First-principles data

At the harmonic transition-state theory on rev-vdW-DF2 level, dissociation of adsorbed SiHCl into adsorbed SiCl and an adsorbed H atom on Si-terminated PtSi(011) (axes b < a < c) (remark: this method missed its lab check on barriers) shows a log10 kf(200 °C) in s⁻¹ of 8.9, a log10 kf(300 °C) in s⁻¹ of 9.7, a log10 kf(400 °C) in s⁻¹ of 10.3 and a lg(k_rev/s⁻¹) at 300 °C, site-normalised, unit coverages of 5.6. At the r2SCAN level, ruthenium in an interstitial position in 4H-SiC (4H polytype, charge -2, atom: Si with 4 C at 1.87 to 2.00 Å and 1 Ru at 2.28 Å, 2.3 Å from the defect) shows a Si Bader charge q (ground state) of 2.63 e and a Bader charge difference Δq of Si (defective minus pristine crystal) of -0.10 e. According to r2SCAN, the phosphorus-hafnium pair (P_Si–Hf_Si) in alpha-quartz SiO2 in P3221, trigonal (in the q = +1 charge state) has a net Bader charge of one oxygen atom located 0.6 Å from the centre of the defect of -1.45 e, a net Bader charge of one oxygen atom located 2.3 Å from the centre of the defect of -1.58 e, a Bader charge of one O atom 2.6 Å from the defect center (lower value of the 2 types at that distance) of -1.57 e, an O QTAIM charge (single atom, 2.6 Å from the defect centre, higher-valued of 2 site types there) of -1.42 e, a Bader charge of one O atom 2.9 Å from the defect center (lower value of the 2 types at that distance) of -1.58 e and an O QTAIM charge (single atom, 2.9 Å from the defect centre, higher-valued of 2 site types there) of -1.42 e. According to r2SCAN, the hydrogen-tin pair (H_i–Sn_Hf) in m-HfO2 (charge -1, C1 symmetry, atom: the defect's H, with 3 Hf and 4 O as neighbours) has a largest eigenvalue of the on-site force-constant matrix (all other atoms held fixed) of 7.62 eV/Å², a self-force constant along the middle principal axis with the rest of the lattice frozen of 6.73 eV/Å², a self-force constant along the softest principal axis with the rest of the lattice frozen of 2.89 eV/Å² and a harmonic ZPE(H) − ZPE(D) of 65 meV. According to ωB97M-V, the gas-phase reaction MoO2I2 + H2 → MoO2HI + HI (remark: not checked against measurements) has a one-step enthalpic barrier at 298 K, measured from the isolated reactants of 145.9 kJ/mol, a one-step Gibbs activation energy at 298 K and 1 bar with respect to the free reactants of 178 kJ/mol, a one-step Gibbs activation energy at 500 K and 1 bar with respect to the free reactants of 201 kJ/mol, a one-step Gibbs activation energy at 700 K and 1 bar with respect to the free reactants of 224 kJ/mol and an entropic term ΔS‡ of the one-step barrier at 298 K and 1 bar, measured from separated reactants of -106 J/(mol K). At the RPBE//rev-vdW-DF2 level, H atom transfer from adsorbed HCO to the Si-terminated (112) surface of tetragonal WSi2, leaving CO* (remark: not checked against measurements) shows a surface reaction energy ΔE, each adsorbate in its own cell of -0.09 eV. At the rev-vdW-DF2 level, SiH2(NEt2)2 adsorbed on Ru(0001), with a full layer of H in fcc hollows (coverage 0.63 × 10¹⁴ cm⁻², molecular state) (remark: at best metastable, as a reacted form is lower in r2SCAN+rVV10) shows a min. d(Si–Ru), adsorbate Si to surface Ru of 2.42 Å. At the PBEsol level, wurtzite AlN alloyed with Zn and Ge at 25% and 25% of the cation sites, respectively (stress-free, Al24Zn12Ge12N48 SQS supercell, one configuration) shows a κ⊥ (static, perpendicular to c, fixed strain) of 9.89 and a c-axis static dielectric constant, strain-clamped of 10.96. According to HSE06-D3(BJ)//r²SCAN+rVV10, the reaction Zn* + 2 F* + 2 Sn(acac)2(g) → Zn vacancy + Zn(acac)2(g) + 2 SnF(acac)(g) at a top Zn atom (originally bonded to 5 F) on (110) surface of ZnF2 (1.65 nm² surface cell) (remark: r2SCAN+rVV10 missed its lab check on which materials etch) has an overall reaction energy per removed atom of 2.03 eV. At the optB88-vdW//r²SCAN+rVV10 level, the reaction HfCl4 → HfCl4* (between the inhibitors) at a full inhibitor layer of butyl(dimethylamino)dimethylsilane (bound by SiMe2(nBu)(NMe2) → SiC8H20N* + ½ H2; 2.0 per nm²), less one molecule per cell, on pristine W(110) (1.48 nm² supercell) (remark: not checked against measurements; the top may be a constrained point on the way into the layer) shows an apparent activation energy relative to the separated reactants of -0.59 eV and a barrier height measured from the adsorbed state of 0.12 eV. At the ωB97X-D3(BJ) level, the transition state for the gas-phase ligand-exchange reaction SnCl2 + Si2H6 → SnHCl + SiH3SiH2Cl (singlet pathway) shows a Si-Cl distance (forming bond) of 2.38 Å and a MBO(Si···Cl) for the bond being formed of 0.60. At the HSE06 on r²SCAN geometries level, an O atom (bonded to 2 Ga and 1 Zn; 3.69 Å from the defect) at interstitial H (charge -1; as a hydroxyl; nearest metals Ga at 2.5 Å, In at 2.7 Å, Zn at 3.0 Å, In at 3.4 Å and In at 3.5 Å) in amorphous InGaZnO4 (cooled at 270 K/ps) (remark: such values missed their lab check; a learned potential made the glass; it may ionize in a larger cell; metals trap two of the electrons, and in HSE06 such forms are almost never as stable as charge +1) shows a ¹⁷O QCC (C_Q) of 4.72 MHz. According to transition-state theory on r²SCAN+rVV10, the reaction [C6H6N]* + MoOF4 → F* + [C6H6N]MoOF3 at a full inhibitor layer of aniline (bound by aniline + OH* → C6H6N* + H2O; 4.5 per nm²) on amorphous Al2O3 with 7.2 OH per nm² (1.11 nm² cell, gas at 10 Pa) (remark: not checked against measurements; from a constrained structure, not a true saddle; in the adsorbed product the ligand only bridges to the surface; one patch of a glass that a learned potential made; the slab has a lower form; the top may be a constrained point on the way into the layer; with estimated vibrations) has a log10 of net reaction events per site per second at 250 °C, disregarding competing reactions of -4.1, a log10 of net reaction events per site per second at 400 °C, disregarding competing reactions of -3.2 and a log10 of net reaction events per site per second at 550 °C, disregarding competing reactions of -2.5. At the scalar-relativistic r²SCAN level, the isolated neutral Na–Pd diatomic system (energetically lowest electronic state obtained) shows an energy gap between the two lowest electronic configurations found at 0.5 Å of 0.42 eV, an energy gap between the two lowest electronic configurations found at 0.6 Å of 0.58 eV, an energy gap between the two lowest electronic configurations found at 0.7 Å of 0.74 eV, an energy gap between the two lowest electronic configurations found at 0.8 Å of 0.50 eV, an energy gap between the two lowest electronic configurations found at 0.9 Å of 0.15 eV and an energy gap between the two lowest electronic configurations found at 1 Å of 0.06 eV. According to rev-vdW-DF2, the step AlCl(ad) + H(ad) → HCl(ad) + Al(ad) on the Mo (110) facet (remark: this method puts whole depositions too far uphill) has a surface reaction energy ΔE, each adsorbate in its own cell of 2.13 eV. At the HISS level, H_i in the interfacial region of Si4O5N2 on Si(001) (0.1 Å into Si from interface 1, 1 N bond(s) at q = +1, 1 Si bond(s) at q = -1) (remark: one site in one model; the same calculation in HSE06 missed its lab check) shows a U_eff (q = 0) of -0.39 eV. According to ωB97M-V//ωB97X-D3(BJ), gaseous BMe(NEt2) (name: (diethylamido)(methyl)boron) (remark: not checked against measurements) has a vertical ionisation energy (VIE) of 6.68 eV and an adiabatic ionisation energy of 5.26 eV. At the CCSD(T)//ωB97X-D3(BJ) level, dissociative attachment of a free electron to an isolated CrBr molecule to form Cr⁻ and Br (remark: not checked against measurements; includes a large, rough spin-orbit shift) shows a 0 K thermochemical threshold energy of 2.68 eV. According to ωB97M-V//ωB97X-D3(BJ), gaseous Ni(EtCp)(OH) (name: (ethylcyclopentadienyl)(hydroxo)nickel) (remark: spin-contaminated) has a C 2p contribution to the orbital from which the electron is removed in vertical ionisation of 79 %, a Ni 3d contribution to the orbital from which the electron is removed in vertical ionisation of 12 %, an O 2p contribution to the orbital from which the electron is removed in vertical ionisation of 5 % and a root-mean-square radius of the orbital emptied on vertical ionisation of 1.9 Å. According to PBE0-D3(BJ), the gas-phase reaction TeCl(NEtMe) → TeCl + NEtMe has a Te-N bond length to the leaving ligand in the reactant of 1.961 Å, a total Wiberg-Mayer bond order to the leaving ligand of 1.03, a relaxed bond force constant k_relaxed for the bond that dissociates of 326 N/m, a Bader charge of the leaving ligand in the reactant of -0.36 e and a bond snapping energy (electronic, unrelaxed fragments) of 238 kJ/mol. At the LDA level, wurtzite GaN with Gd on 16.7% of the cation sites ((0001) film at +2% biaxial strain, one quasi-random Ga40Gd8N48 cell) (remark: not checked against measurements) shows a thickness-mode electromechanical coupling coefficient kt² of 8.2 %. According to r²SCAN-D4//ωB97X-D3(BJ), the gas-phase dissociative electron attachment e⁻ + NiCl2(OMe2) → NiCl(OMe2) + Cl⁻ (remark: not checked against measurements) has a 0 K thermochemical threshold energy of 0.04 eV. According to PBEsol on r²SCAN+rVV10 geometries, a free-standing β-Ga2O3 (-201) slab (C2/m phase) with 6 cation layers (indexed on a 12.2 × 3.0 × 5.8 Å cell, 2×1 cell, with 1 × (3 O replaced by 2 N) on each face per 45 Å² cell) (remark: not checked against measurements) has an E_surf (mean of both faces, relative to the crystal and free NH3 and H2O at 0 K) of 2.08 J m⁻², an energy relative to the bulk β (C2/m) phase and free NH3 and H2O at 0 K of 484.4 meV per cation, an energy of the substituted film plus released H2O minus that of the bare film plus consumed NH3, per 3 O replaced by 2 N of 3.253 eV and an absolute vacuum-level difference between the two surfaces of 0.00 eV. According to detailed balance with unit sticking on optB88-vdW//rev-vdW-DF2, TaBr5 adsorbed on Si-terminated TaSi2(10-12) (remark: the same calculation in rev-vdW-DF2 missed its lab check on binding energies; some starts fell apart, so it may be short-lived) has a log10(kd/s⁻¹) for desorption at 200 °C of -2.2, a log10(kd/s⁻¹) for desorption at 300 °C of 1.3 and a log10(kd/s⁻¹) for desorption at 400 °C of 3.7. At the a collision-limit estimate on r²SCAN-D4//PBE0-D3(BJ) level, the gas-phase reaction ReCp(CO)2(NH3) → ReCp(CO)2 + NH3 (remark: not checked against measurements) shows a log₁₀ of the upper-bound high-pressure-limit rate coefficient in s⁻¹ at 200 °C of 0.3, a log₁₀ of the upper-bound high-pressure-limit rate coefficient in s⁻¹ at 300 °C of 3.3 and a log₁₀ of the upper-bound high-pressure-limit rate coefficient in s⁻¹ at 400 °C of 5.4. At the PBEsol on HSE06 geometries level, Cu on Si's site in Si2N2O in Cmc21 (charge -2, spin 1/2, about C1 symmetry, nucleus: Cu with 1 O at 1.85 Å and 3 N at 1.89 to 2.02 Å, part of the defect and with the most spin) (remark: transition-metal guests' couplings missed their lab check; much of the isotropic part may be the PAW potential's error; the orbital term is left out, and may be large) shows a copper-63 isotropic hyperfine parameter of -86.7 MHz. At the CCSD(T)//ωB97X-D3(BJ) level, the gas-phase ion-pair formation e⁻ + GaCl(NH3) → GaCl⁻ + NH3⁺ + e⁻ (remark: not checked against measurements) shows a 0 K thermochemical threshold energy of 10.31 eV. According to CCSD(T)//ωB97X-D3(BJ), Cl atom elimination upon electron attachment to isolated SnCl2(AsH3) yielding SnCl(AsH3)⁻ as fragments held weakly together (remark: not checked against measurements) has a 0 K thermochemical threshold energy of 2.66 eV. At the LDA level, CaZrO3 (perovskite) ((001) film, +2% epitaxial strain, P21/m phase, pseudocubic a ≤ b, monodomain, at constant strain and T = 0 K) (remark: not checked against measurements) shows an out-of-plane dielectric constant between fields of ±1 MV/cm of 25.7, an induced OOP polarization at a bias field of 1 MV/cm of 2.19 μC/cm2 and an out-of-plane Wst at 1 MV/cm of 1.08 J/cm³. According to ωB97X-D3(BJ), gaseous Ru(acac)(CO)⁺ (singlet, cation of: (acetylacetonato)(carbonyl)ruthenium) has an energy of zero-point vibrations of 3.350 eV. According to PBEsol, Sc-site Si at the commensurate Al3Sc(111)/TiN(111) heterointerface, Ti-terminated on the TiN side (areal solute density 1/0.87 nm⁻², commensurate 1:4 surface cells, θ = 0°, ε(TiN) = -3.4%, -3.4%) (remark: the same calculation in r2SCAN missed its lab check; an idealized interface, with no sites tried inside the TiN; the conductor would break within itself first) has a change in Griffith work of interfacial separation per solute atom (Rice-Wang, negative if embrittling), solute on the TiN fracture surface of 0.85 eV. At the DD-RSH-CAM level, B on Hf's site in HfZrO4 in P21 (an ordered alloy) (remark: this method missed its lab check) shows a (+/-) thermodynamic transition level above the valence band edge of 1.95 eV and a (+/-) thermodynamic transition level below the conduction band edge of 4.79 eV.